Computed values

amorphous InGaZnO4, O atom (bonded to 1 In and 2 Ga; 3.62 Å from the defect) at an O vacancy holding one H (charge -1; as H on metal; the missing O was bonded to 3 In and 1 Zn; nearest metals Zn at 1.6 Å, In at 2.0 Å, In at 2.3 Å, In at 2.5 Å and Ga at 3.6 Å) by LAK on r²SCAN geometries (remark: such values missed their lab check; a learned potential made the glass; metals trap two of the electrons, and in HSE06 such forms are almost never as stable as charge +1) => quadrupole coupling C_Q of ¹⁷O 5.36 MHz
beta-silicon nitride (space group P6_3/m), Re atom occupying a Si lattice site (ReSi), total magnetic moment 0 μB for q = -1 and 1 μB for q = -2, metastable configuration at q = -1 by HSE06 (remark: one charge is never the lowest (negative U); from an extrapolated curve; such barriers missed their lab check, and real ones can be far lower) => classical capture barrier from the configuration-coordinate curves (hole capture at charge -2) 1.04 eV
dissociation of SiH2N(C(CH3)(NCH3))(CH3)* into Me-amd* and SiH2* on Ru(0001), Me-amd: N,N'-dimethylacetamidinate by optB88-vdW//rev-vdW-DF2 (remark: the same calculation in rev-vdW-DF2 missed its lab check) => activation barrier from the adsorbed reactant 0.33 eV
2×1-reconstructed Si(100) with both atoms of each dimer terminated by one H apiece, reaction MoOCl4 → MoOCl3* + Cl* (opening one of the surface's Si-Si bonds), supercell area of 1.18 nm² by HSE06-D3(BJ)//r²SCAN+rVV10 (remark: not checked against measurements; the path was followed in a higher electronic state) => reaction energy (from the separated reactants to the adsorbed products) -2.37 eV